Q: What does HSE06+D3 give for HfSe15O32 (Cm)?
A: The magnetic moment is 0.00 μ_B/atom.

Q: What does r2SCAN give for monoclinic Ag1 Mo2 O8 Tm1 (P2/c) (remark: 4f moments left out)?
A: The magnetic moment is 0.00 μ_B/atom.

Task: estimate the r2SCAN result for Gd12Nb3VO28 (C2/m) (remark: the magnetic order is undecided).
Answer: magnetic moment 0.00 μ_B/atom

Task: estimate the r2SCAN result for tetragonal Al1 Mn3 (I4/mmm).
Answer: magnetic moment 0.51 μ_B/atom